Simulation summary

Within transition-state theory on PBEsol with r2SCAN+rVV10's prefactor, a single Sb adatom on monolayer MoSe2 (remark: the same calculation in r2SCAN+rVV10 missed its lab check on barriers; a closer site of lower spin may have been missed; only a scale, as the barrier is under 3 kT) is found to have a hopping rate per path in the easiest direction at 25 °C of 4.4e+10 s⁻¹, a hopping rate per path in the easiest direction at 100 °C of 7.4e+10 s⁻¹, a hopping rate per path in the easiest direction at 250 °C of 1.3e+11 s⁻¹ and a hopping rate per path in the easiest direction at 400 °C of 1.8e+11 s⁻¹. Within transition-state theory on RPBE with r2SCAN+rVV10's prefactor, a single Ni adatom on bare CoSi2(111), ending in a Si-Co-Si trilayer (remark: the same calculation in r2SCAN+rVV10 missed its lab check on barriers) is found to have a hopping rate per path in the easiest direction at 25 °C of 1.2e-14 s⁻¹, a hopping rate per path in the easiest direction at 100 °C of 3.3e-09 s⁻¹, a hopping rate per path in the easiest direction at 250 °C of 0.0051 s⁻¹ and a hopping rate per path in the easiest direction at 400 °C of 14 s⁻¹.